Calculated properties

DFT-PBE gives ordered TaAs0.5P0.5 (#44) a density of states within about 0.2 eV of the Fermi level of 0.132 states/eV per atom.
BLYP gives a (0 0 1)-oriented surface of Li2Pt3B (#212) (8.4 Å film) a density of states within about 0.2 eV of the Fermi level of 0.333 states/eV per atom.
DFT-PBE predicts that moncheite (PtTe2) has a density of states within about 0.2 eV of the Fermi level of 0.386 states/eV per atom.
DFT-PBEsol gives a (001)-cut slab of Zr2N2O (about 8 Å thick (on the ordered crystal's own axes), with S for the outermost O) a density of states within about 0.2 eV of the Fermi level of 0.088 states/eV per atom.
revPBE gives a (1 1 0)-oriented surface of NiCuSi (#216) (3.8 Å film) a density of states within about 0.2 eV of the Fermi level of 0.711 states/eV per atom.
DFT-r2SCAN gives the (010) surface of Ag2CuSn (P21/m) (7.0 Å film) a density of states within about 0.2 eV of the Fermi level of 0.354 states/eV per atom.
DFT-PBE predicts that the (110) surface of TaRu2Al (P4/mmm) (6.5 Å film) has a density of states within about 0.2 eV of the Fermi level of 0.746 states/eV per atom.
DFT (LDA) predicts that a (10-10)-oriented surface of TiMoN2 (#164) (9.8 Å film) has a density of states within about 0.2 eV of the Fermi level of 0.438 states/eV per atom.
DFT-PBEsol gives a (0 1 0)-oriented surface of VPtNi (#44) (9.1 Å film) a density of states within about 0.2 eV of the Fermi level of 1.336 states/eV per atom.
DFT-PBE predicts that a (1 1 1)-oriented surface of fluorite-type CoSi2 (#225) (6.2 Å film) has a density of states within about 0.2 eV of the Fermi level of 0.565 states/eV per atom.
DFT-PBEsol gives a (0 0 1)-oriented surface of ordered Hf0.5Zr0.5N (#141) (6.8 Å film) a density of states within about 0.2 eV of the Fermi level of 0.360 states/eV per atom.
DFT-PBE predicts that a (11-20)-oriented surface of NbMoB4 (#191) (9.2 Å film) has a density of states within about 0.2 eV of the Fermi level of 0.448 states/eV per atom.
DFT-PBEsol predicts that a (1 0 0)-oriented surface of Ni2Cu5 (#12) (4.1 Å film) (remark: doubtful) has a density of states within about 0.2 eV of the Fermi level of 0.842 states/eV per atom.
DFT (LDA) predicts that ordered AlP0.5As0.5 (#166) has a density of states within about 0.2 eV of the Fermi level of 0.335 states/eV per atom and a mean Fermi velocity of 7.091 10⁵ m/s.
DFT-PBEsol gives a (1 0 0)-oriented surface of alpha-Nb2C (#62) (5.4 Å film) a density of states within about 0.2 eV of the Fermi level of 0.976 states/eV per atom.
rev-vdW-DF2 predicts that MnP-type PdSi (#62) has a density of states within about 0.2 eV of the Fermi level of 0.232 states/eV per atom.